Relaxed structures from a DFT study of B on Ga's site at the threading edge (a-type) dislocation in GaN (P63mc)

They can include metastable forms and reference structures, such as a clean host or a free molecule. Learned potentials proposed many of the starting structures, and made any amorphous part.

The defect in the dipole's cell (BGa339N340), relaxed in r2SCAN:
680
Lattice="27.1054 0 -0.0001 1.511 27.6512 -0.0001 0 0 10.3674" pbc="T T T"
Ga 19.523 1.543 0
Ga 16.196 1.6 -0.001
Ga 22.859 1.599 0.001
Ga 12.83 1.758 0
Ga 26.249 1.758 0.002
Ga 2.558 1.941 0.002
Ga 9.433 1.945 0
Ga 4.122 4.74 0.002
Ga 7.871 4.752 0.002
Ga 17.973 9.812 0
Ga 21.07 9.782 0.001
Ga 14.911 9.945 -0.001
Ga 24.158 9.863 0.004
Ga 11.895 10.127 0
Ga 27.189 10.052 0.003
Ga 19.515 12.556 -0.001
Ga 22.569 12.584 0.004
Ga 25.58 12.776 0.004
Ga 1.437 13.063 0.002
Ga 10.524 13.12 -0.001
Ga 4.447 13.267 0.001
Ga 7.511 13.284 0
Ga 24.008 15.481 0.003
Ga 26.973 15.776 0.006
Ga 12.075 15.86 0
Ga 2.89 15.976 0.006
Ga 9.042 16.012 0.003
Ga 5.964 16.055 0.004
Ga 25.322 18.487 0.018
Ga 13.694 18.602 0
Ga 1.267 18.688 0.01
Ga 10.619 18.745 0.003
Ga 4.375 18.797 0.007
Ga 7.504 18.815 0.004
Ga 18.892 21.055 0.021
Ga 23.187 21.128 0.006
Ga 26.509 21.344 0
Ga 2.663 21.495 0.005
Ga 9.117 21.543 0.001
Ga 5.896 21.561 0.003
Ga 21.039 23.677 0.004
Ga 24.554 23.912 0.01
Ga 14.146 24.071 0
Ga 27.959 24.109 0.005
Ga 4.204 24.25 0.003
Ga 10.81 24.228 0
Ga 7.51 24.289 0.001
Ga 19.352 26.473 0
Ga 22.721 26.483 0.003
Ga 15.953 26.641 0.002
Ga 26.145 26.667 0.006
Ga 2.449 26.85 0.004
Ga 12.56 26.835 0.001
Ga 5.84 27 0.001
Ga 9.18 26.995 0
N 17.977 9.823 1.945
N 21.073 9.791 1.946
N 24.161 9.876 1.948
N 14.908 9.957 1.946
N 11.877 10.14 1.945
N 27.203 10.064 1.946
N 3.031 10.381 1.926
N 8.942 10.415 1.925
N 5.986 10.651 1.902
N 19.521 12.579 1.936
N 22.557 12.614 1.94
N 16.505 12.719 1.938
N 25.569 12.793 1.943
N 13.505 12.912 1.942
N 1.427 13.074 1.941
N 10.53 13.132 1.938
N 4.432 13.296 1.932
N 7.523 13.313 1.931
N 21.005 15.355 1.921
N 18.056 15.467 1.915
N 23.996 15.501 1.934
N 15.076 15.68 1.939
N 26.959 15.794 1.947
N 12.083 15.877 1.942
N 2.877 15.994 1.944
N 9.053 16.03 1.942
N 5.964 16.069 1.943
N 22.41 18.174 1.902
N 19.556 18.336 1.941
N 16.674 18.424 1.923
N 13.676 18.619 1.942
N 4.377 18.804 1.95
N 7.505 18.822 1.948
N 10.616 18.757 1.946
N 23.326 21.138 1.947
N 15.508 21.289 1.93
N 12.313 21.448 1.949
N 26.571 21.353 1.946
N 19.522 1.518 1.966
N 16.201 1.573 1.966
N 22.856 1.569 1.967
N 12.833 1.729 1.966
N 26.251 1.729 1.967
N 2.563 1.917 1.969
N 9.43 1.922 1.968
N 6 2.091 1.975
N 17.884 4.273 1.96
N 21.163 4.262 1.961
N 24.469 4.338 1.962
N 14.594 4.364 1.961
N 0.729 4.501 1.965
N 11.252 4.527 1.964
N 4.169 4.712 1.973
N 7.824 4.725 1.973
N 19.524 7.012 1.954
N 22.73 7.037 1.955
N 16.326 7.073 1.954
N 13.125 7.209 1.955
N 25.949 7.153 1.957
N 2.089 7.367 1.954
N 9.896 7.407 1.954
N 5.209 7.799 1.952
N 6.778 7.806 1.953
N 25.33 18.506 1.954
N 1.271 18.7 1.95
N 18.811 20.894 1.972
N 2.682 21.491 1.955
N 9.112 21.54 1.953
N 5.901 21.556 1.955
N 21.04 23.595 1.987
N 17.556 23.785 1.968
N 24.565 23.881 1.974
N 14.142 24.05 1.961
N 27.969 24.088 1.965
N 4.207 24.231 1.963
N 10.81 24.212 1.961
N 7.511 24.274 1.962
N 19.358 26.431 1.972
N 22.714 26.441 1.975
N 15.964 26.598 1.968
N 26.145 26.634 1.969
N 2.45 26.822 1.966
N 12.563 26.808 1.964
N 5.837 26.975 1.968
N 9.185 26.971 1.967
Ga 17.854 0.65 2.592
Ga 21.193 0.657 2.594
Ga 14.487 0.799 2.592
Ga 24.587 0.823 2.595
Ga 0.892 1.008 2.596
Ga 11.093 0.998 2.593
Ga 4.312 1.178 2.592
Ga 7.686 1.175 2.592
Ga 16.223 3.425 2.592
Ga 19.521 3.37 2.592
Ga 22.829 3.419 2.593
Ga 12.891 3.575 2.592
Ga 26.184 3.569 2.594
Ga 2.483 3.757 2.598
Ga 9.505 3.766 2.596
Ga 5.998 3.97 2.598
Ga 17.91 6.119 2.592
Ga 21.133 6.107 2.593
Ga 14.69 6.211 2.591
Ga 24.37 6.18 2.593
Ga 0.524 6.339 2.592
Ga 11.454 6.371 2.59
Ga 3.816 6.536 2.593
Ga 8.176 6.552 2.593
Ga 16.403 8.917 2.594
Ga 19.518 8.852 2.594
Ga 22.645 8.876 2.596
Ga 25.749 8.991 2.597
Ga 13.326 9.055 2.594
Ga 1.694 9.193 2.598
Ga 10.291 9.241 2.596
Ga 4.607 9.556 2.591
Ga 7.375 9.569 2.59
Ga 21.051 11.621 2.594
Ga 17.978 11.656 2.592
Ga 24.117 11.71 2.596
Ga 14.947 11.803 2.591
Ga 27.14 11.907 2.595
Ga 11.943 11.992 2.591
Ga 2.999 12.202 2.594
Ga 8.969 12.237 2.592
Ga 5.983 12.407 2.593
Ga 19.503 14.394 2.591
Ga 22.546 14.434 2.596
Ga 16.503 14.554 2.586
Ga 25.562 14.625 2.597
Ga 13.518 14.759 2.59
Ga 1.425 14.906 2.596
Ga 10.524 14.965 2.592
Ga 4.439 15.1 2.597
Ga 7.501 15.118 2.595
Ga 20.976 17.146 2.592
Ga 18.046 17.269 2.588
Ga 23.973 17.306 2.604
Ga 15.112 17.52 2.589
Ga 26.919 17.628 2.604
Ga 12.105 17.715 2.591
Ga 2.852 17.817 2.598
Ga 5.947 17.891 2.595
Ga 9.046 17.854 2.594
Ga 16.953 20.227 2.6
Ga 25.087 20.329 2.6
Ga 13.851 20.449 2.582
Ga 1.122 20.525 2.593
Ga 4.311 20.632 2.592
Ga 10.687 20.587 2.588
Ga 7.503 20.651 2.591
Ga 19.213 22.792 2.607
Ga 22.912 22.928 2.618
Ga 15.764 23.101 2.589
Ga 26.335 23.167 2.599
Ga 2.573 23.319 2.594
Ga 12.432 23.277 2.588
Ga 5.87 23.389 2.592
Ga 9.145 23.374 2.59
Ga 21.031 25.511 2.596
Ga 17.624 25.653 2.588
Ga 24.478 25.721 2.595
Ga 14.213 25.884 2.59
Ga 27.895 25.919 2.595
Ga 4.174 26.07 2.593
Ga 7.51 26.117 2.592
Ga 10.841 26.053 2.591
B 19.399 19.667 2.67
Ga 22.271 19.827 2.8
N 19.549 19.715 4.061
N 17.914 6.122 4.546
N 21.127 6.112 4.546
N 14.714 6.21 4.544
N 24.345 6.184 4.546
N 0.444 6.33 4.542
N 11.537 6.359 4.541
N 3.559 6.495 4.523
N 8.438 6.51 4.522
N 19.515 8.844 4.539
N 16.404 8.904 4.538
N 22.639 8.867 4.539
N 13.341 9.035 4.536
N 25.734 8.976 4.538
N 1.657 9.171 4.533
N 10.331 9.217 4.533
N 4.535 9.54 4.503
N 7.45 9.553 4.503
N 17.968 11.634 4.531
N 21.052 11.603 4.533
N 24.129 11.685 4.534
N 14.933 11.775 4.533
N 27.152 11.883 4.535
N 11.937 11.97 4.535
N 2.998 12.194 4.526
N 8.974 12.229 4.524
N 5.984 12.37 4.513
N 19.496 14.362 4.521
N 22.574 14.391 4.526
N 16.478 14.513 4.523
N 25.59 14.594 4.533
N 13.504 14.737 4.533
N 1.441 14.89 4.535
N 10.514 14.951 4.533
N 4.449 15.081 4.531
N 7.495 15.099 4.53
N 21.04 17.056 4.492
N 18.025 17.201 4.502
N 24.017 17.27 4.525
N 15.109 17.504 4.531
N 26.938 17.612 4.543
N 12.098 17.7 4.537
N 2.864 17.805 4.54
N 9.039 17.843 4.538
N 5.948 17.882 4.539
N 16.915 20.259 4.54
N 25.135 20.338 4.543
N 1.147 20.529 4.547
N 13.829 20.45 4.54
N 4.319 20.635 4.547
N 10.677 20.587 4.544
N 7.502 20.654 4.545
N 17.852 0.675 4.56
N 21.197 0.685 4.561
N 14.48 0.835 4.556
N 24.589 0.859 4.558
N 0.892 1.041 4.559
N 11.091 1.028 4.557
N 4.317 1.213 4.563
N 7.68 1.209 4.563
N 16.223 3.442 4.553
N 19.521 3.386 4.554
N 22.827 3.439 4.554
N 12.897 3.594 4.553
N 26.177 3.591 4.554
N 2.47 3.774 4.562
N 9.518 3.78 4.561
N 5.998 4.031 4.574
N 22.246 19.878 4.601
N 19.194 22.896 4.56
N 22.92 22.967 4.581
N 15.759 23.134 4.557
N 26.338 23.195 4.565
N 2.576 23.342 4.557
N 12.428 23.297 4.553
N 5.87 23.406 4.553
N 9.143 23.39 4.552
N 21.039 25.541 4.572
N 17.61 25.712 4.555
N 24.484 25.767 4.56
N 14.207 25.922 4.555
N 27.898 25.957 4.559
N 4.179 26.102 4.559
N 7.51 26.141 4.557
N 10.835 26.082 4.557
Ga 4.883 7.717 5.087
Ga 7.109 7.728 5.088
Ga 19.599 18.123 5.09
Ga 18.68 21.06 5.069
Ga 19.523 1.541 5.183
Ga 16.197 1.598 5.182
Ga 22.859 1.599 5.184
Ga 12.83 1.759 5.182
Ga 26.251 1.761 5.185
Ga 2.559 1.944 5.185
Ga 9.432 1.947 5.183
Ga 5.999 2.127 5.181
Ga 17.885 4.286 5.181
Ga 21.161 4.277 5.182
Ga 14.599 4.377 5.179
Ga 24.463 4.356 5.181
Ga 0.71 4.516 5.179
Ga 11.27 4.539 5.177
Ga 4.122 4.74 5.186
Ga 7.871 4.752 5.185
Ga 19.522 7.014 5.182
Ga 22.716 7.039 5.182
Ga 16.337 7.072 5.181
Ga 13.17 7.204 5.178
Ga 25.906 7.152 5.181
Ga 1.943 7.357 5.181
Ga 10.045 7.396 5.179
Ga 17.973 9.81 5.184
Ga 21.07 9.78 5.185
Ga 14.909 9.94 5.183
Ga 24.158 9.861 5.187
Ga 27.19 10.049 5.186
Ga 11.894 10.125 5.183
Ga 3.009 10.378 5.181
Ga 8.967 10.411 5.179
Ga 5.987 10.574 5.169
Ga 19.516 12.555 5.184
Ga 22.57 12.584 5.187
Ga 16.489 12.688 5.181
Ga 25.585 12.768 5.187
Ga 13.496 12.89 5.181
Ga 1.439 13.061 5.185
Ga 10.523 13.119 5.183
Ga 4.448 13.266 5.184
Ga 7.511 13.284 5.184
Ga 21.027 15.293 5.183
Ga 18.031 15.412 5.184
Ga 24.023 15.469 5.191
Ga 15.066 15.657 5.178
Ga 26.977 15.773 5.188
Ga 12.071 15.858 5.183
Ga 2.893 15.975 5.189
Ga 9.041 16.011 5.186
Ga 5.965 16.054 5.187
Ga 22.448 18.134 5.213
Ga 16.692 18.411 5.173
Ga 25.344 18.495 5.185
Ga 13.674 18.605 5.183
Ga 1.284 18.69 5.192
Ga 10.61 18.746 5.186
Ga 4.382 18.798 5.189
Ga 7.503 18.816 5.187
Ga 23.432 21.151 5.201
Ga 15.466 21.302 5.195
Ga 26.61 21.361 5.197
Ga 2.697 21.501 5.189
Ga 9.107 21.546 5.185
Ga 12.298 21.452 5.184
Ga 5.903 21.564 5.187
Ga 21.054 23.648 5.199
Ga 17.526 23.871 5.186
Ga 24.577 23.933 5.197
Ga 14.132 24.084 5.183
Ga 27.975 24.123 5.191
Ga 10.804 24.234 5.184
Ga 4.21 24.256 5.187
Ga 7.51 24.293 5.185
Ga 19.353 26.465 5.183
Ga 22.724 26.478 5.185
Ga 15.95 26.645 5.182
Ga 26.151 26.675 5.189
Ga 12.556 26.84 5.184
Ga 2.453 26.856 5.188
Ga 5.841 27.003 5.185
Ga 9.179 26.998 5.184
N 19.572 18.14 7.017
N 18.573 21.128 7.03
N 19.523 1.523 7.149
N 16.199 1.578 7.149
N 12.828 1.738 7.148
N 17.884 4.274 7.144
N 21.164 4.264 7.144
N 24.47 4.338 7.146
N 14.593 4.366 7.145
N 0.73 4.501 7.149
N 11.25 4.53 7.148
N 19.524 7.012 7.138
N 22.73 7.036 7.139
N 16.325 7.073 7.138
N 13.124 7.209 7.139
N 25.951 7.151 7.14
N 2.09 7.365 7.138
N 9.895 7.408 7.137
N 5.209 7.798 7.136
N 6.779 7.806 7.137
N 17.976 9.82 7.129
N 21.074 9.788 7.13
N 24.164 9.869 7.131
N 14.906 9.954 7.13
N 11.877 10.141 7.129
N 27.206 10.059 7.13
N 3.032 10.379 7.11
N 8.942 10.415 7.109
N 5.987 10.65 7.086
N 19.522 12.571 7.119
N 22.566 12.598 7.123
N 16.5 12.71 7.123
N 25.577 12.782 7.127
N 13.505 12.912 7.126
N 1.431 13.071 7.124
N 10.53 13.132 7.122
N 4.434 13.294 7.116
N 7.524 13.313 7.115
N 21.028 15.317 7.105
N 18.043 15.442 7.118
N 24.02 15.481 7.125
N 15.075 15.682 7.122
N 26.971 15.789 7.13
N 12.081 15.877 7.125
N 2.884 15.993 7.127
N 9.053 16.03 7.125
N 5.967 16.069 7.126
N 22.487 18.127 7.123
N 16.68 18.438 7.116
N 25.367 18.507 7.13
N 13.674 18.62 7.126
N 1.29 18.702 7.134
N 4.384 18.805 7.133
N 7.507 18.822 7.132
N 10.616 18.757 7.13
N 23.524 21.191 7.14
N 15.467 21.301 7.146
N 12.302 21.449 7.138
N 2.698 21.493 7.143
N 9.11 21.541 7.139
N 5.905 21.557 7.14
N 14.131 24.062 7.144
N 4.209 24.234 7.148
N 10.807 24.215 7.145
N 7.511 24.276 7.146
N 15.95 26.623 7.149
N 12.558 26.814 7.148
N 22.857 1.573 7.151
N 26.253 1.733 7.15
N 2.564 1.918 7.153
N 9.428 1.925 7.152
N 5.999 2.092 7.159
N 4.17 4.712 7.157
N 7.823 4.726 7.157
N 26.616 21.355 7.152
N 21.038 23.617 7.172
N 17.515 23.864 7.153
N 24.581 23.91 7.16
N 27.975 24.095 7.15
N 19.355 26.445 7.155
N 22.718 26.451 7.157
N 26.15 26.643 7.153
N 2.452 26.824 7.151
N 5.837 26.976 7.152
N 9.184 26.973 7.151
Ga 19.932 19.957 7.605
Ga 22.166 19.975 7.623
Ga 21.014 17.119 7.75
Ga 18.069 17.274 7.744
Ga 16.978 20.263 7.75
Ga 17.855 0.658 7.775
Ga 21.194 0.663 7.776
Ga 14.48 0.814 7.776
Ga 24.589 0.828 7.779
Ga 0.893 1.009 7.78
Ga 11.091 1.002 7.777
Ga 4.312 1.179 7.777
Ga 7.685 1.176 7.776
Ga 16.222 3.429 7.775
Ga 19.522 3.374 7.776
Ga 22.83 3.421 7.777
Ga 12.889 3.581 7.776
Ga 26.185 3.571 7.778
Ga 2.484 3.758 7.782
Ga 9.504 3.768 7.78
Ga 5.998 3.971 7.782
Ga 17.91 6.12 7.776
Ga 21.134 6.107 7.776
Ga 14.69 6.212 7.775
Ga 24.371 6.18 7.777
Ga 0.526 6.338 7.776
Ga 11.453 6.373 7.774
Ga 3.817 6.535 7.777
Ga 8.176 6.552 7.777
Ga 16.402 8.916 7.778
Ga 19.518 8.851 7.778
Ga 22.646 8.874 7.779
Ga 25.751 8.988 7.781
Ga 13.325 9.054 7.778
Ga 1.696 9.191 7.782
Ga 10.291 9.242 7.78
Ga 4.608 9.555 7.775
Ga 7.376 9.569 7.774
Ga 21.053 11.617 7.777
Ga 17.977 11.653 7.776
Ga 24.123 11.702 7.78
Ga 14.944 11.799 7.776
Ga 27.146 11.901 7.779
Ga 11.943 11.993 7.775
Ga 3.002 12.2 7.778
Ga 8.97 12.237 7.776
Ga 5.984 12.406 7.777
Ga 19.508 14.388 7.77
Ga 22.565 14.417 7.776
Ga 16.495 14.545 7.772
Ga 25.578 14.613 7.78
Ga 13.518 14.761 7.772
Ga 1.434 14.903 7.779
Ga 10.524 14.965 7.775
Ga 4.443 15.099 7.78
Ga 7.503 15.117 7.779
Ga 24.018 17.299 7.783
Ga 15.121 17.528 7.766
Ga 26.938 17.626 7.779
Ga 12.107 17.715 7.774
Ga 2.863 17.815 7.782
Ga 5.951 17.89 7.779
Ga 9.047 17.853 7.777
Ga 25.117 20.322 7.796
Ga 13.841 20.45 7.775
Ga 1.142 20.525 7.784
Ga 4.319 20.632 7.779
Ga 10.683 20.587 7.775
Ga 7.505 20.651 7.777
Ga 19.16 22.869 7.754
Ga 22.933 22.93 7.783
Ga 15.755 23.118 7.769
Ga 26.338 23.168 7.777
Ga 2.576 23.321 7.777
Ga 12.429 23.28 7.772
Ga 5.871 23.39 7.776
Ga 9.145 23.375 7.775
Ga 21.036 25.524 7.772
Ga 17.607 25.697 7.777
Ga 24.483 25.735 7.782
Ga 14.209 25.893 7.775
Ga 27.896 25.923 7.78
Ga 4.175 26.072 7.778
Ga 7.51 26.118 7.776
Ga 10.839 26.055 7.775
N 17.851 0.68 9.744
N 21.197 0.688 9.745
N 14.481 0.833 9.742
N 24.587 0.854 9.743
N 0.89 1.037 9.744
N 11.092 1.025 9.742
N 4.316 1.211 9.748
N 7.68 1.207 9.747
N 16.223 3.443 9.737
N 19.521 3.388 9.738
N 22.828 3.44 9.738
N 12.896 3.593 9.738
N 26.176 3.589 9.739
N 2.47 3.772 9.746
N 9.518 3.779 9.745
N 17.914 6.123 9.73
N 21.127 6.113 9.73
N 14.714 6.211 9.728
N 24.345 6.185 9.73
N 0.443 6.33 9.726
N 11.538 6.359 9.726
N 3.558 6.495 9.707
N 8.438 6.51 9.707
N 19.515 8.845 9.723
N 16.404 8.905 9.722
N 22.639 8.868 9.723
N 13.343 9.039 9.721
N 25.734 8.977 9.722
N 1.656 9.172 9.718
N 10.332 9.219 9.717
N 4.535 9.541 9.687
N 7.45 9.554 9.687
N 17.967 11.637 9.715
N 21.051 11.604 9.717
N 24.129 11.687 9.719
N 14.939 11.784 9.718
N 27.149 11.889 9.721
N 11.94 11.973 9.719
N 2.997 12.196 9.71
N 8.975 12.23 9.709
N 5.984 12.371 9.697
N 19.497 14.361 9.702
N 22.572 14.392 9.71
N 16.494 14.535 9.711
N 25.579 14.608 9.72
N 13.512 14.743 9.717
N 1.436 14.894 9.719
N 10.517 14.953 9.717
N 4.447 15.083 9.715
N 7.495 15.101 9.714
N 21.007 17.048 9.686
N 18.098 17.272 9.69
N 23.979 17.304 9.717
N 15.141 17.514 9.712
N 26.914 17.619 9.726
N 12.113 17.704 9.721
N 2.853 17.808 9.725
N 9.044 17.845 9.722
N 5.946 17.884 9.723
N 20.26 19.873 9.656
N 21.816 19.888 9.686
N 17.143 20.254 9.721
N 13.898 20.445 9.733
N 28.188 20.525 9.74
N 4.299 20.635 9.734
N 10.699 20.587 9.731
N 7.503 20.654 9.731
N 15.782 23.126 9.737
N 26.31 23.18 9.744
N 2.564 23.336 9.741
N 12.439 23.291 9.736
N 5.867 23.404 9.738
N 9.146 23.387 9.736
N 17.614 25.711 9.748
N 24.474 25.754 9.75
N 14.212 25.913 9.741
N 27.891 25.947 9.744
N 4.176 26.098 9.743
N 7.509 26.138 9.741
N 10.837 26.078 9.741
N 5.998 4.03 9.758
N 24.939 20.315 9.755
N 19.212 22.889 9.751
N 22.871 22.957 9.755
N 21.036 25.558 9.752
Ga 4.883 7.717 10.271
Ga 7.109 7.728 10.272
Ga 18.053 15.444 10.347
Ga 22.4 18.147 10.341
Ga 15.576 21.283 10.347
Ga 5.999 2.125 10.365
Ga 17.885 4.287 10.365
Ga 21.161 4.278 10.366
Ga 14.599 4.378 10.363
Ga 24.463 4.356 10.365
Ga 0.709 4.515 10.363
Ga 11.271 4.539 10.361
Ga 19.522 7.015 10.366
Ga 22.716 7.04 10.366
Ga 16.336 7.074 10.364
Ga 13.171 7.206 10.362
Ga 25.906 7.153 10.365
Ga 1.942 7.357 10.365
Ga 10.045 7.396 10.363
Ga 3.008 10.379 10.365
Ga 8.967 10.412 10.363
Ga 5.987 10.575 10.352
Ga 16.496 12.701 10.364
Ga 13.498 12.894 10.365
Ga 21.024 15.287 10.364
Ga 15.073 15.664 10.363
Ga 19.638 18.166 10.364
Ga 16.723 18.42 10.352
Ga 12.335 21.447 10.366
Ga 17.541 23.858 10.366
